Simulation summary

| compound | system | functional | remark | Arrhenius activation energy Ea with the adsorbed state as initial state, T = 250 °C [eV] | log10 of the forward rate constant from the adsorbed state (s⁻¹) at 250 °C | log10(k_−1/s⁻¹) for the reverse step at 250 °C | base-10 logarithm of the per-site forward rate in s⁻¹ at 250 °C, assuming no reverse reaction |
|---|---|---|---|---|---|---|---|
| amorphous HfO2 surface with an OH density of 6.7 nm⁻² | reaction Hf(NMe2)4 → HfC8H24N4(H)* (in which the surface's O-H bond parts, with what it took from the surface in brackets; Hf(NMe2)4 = tetrakis(dimethylamido)hafnium) at a full inhibitor layer of 1-hexyne (bound by BuCCH + OH* → C6H9* + H2O; 5.0 per nm²), less one molecule per cell,, supercell area 1.19 nm², p_gas = 10 Pa | transition-state theory on HSE06-D3(BJ)//r2SCAN+rVV10 | not checked against measurements; from a constrained structure, not a true saddle; one patch of a glass that a learned potential made; the top may be a constrained point on the way into the layer; with estimated vibrations | 0.55 | 2.2 | 9.5 | -5.8 |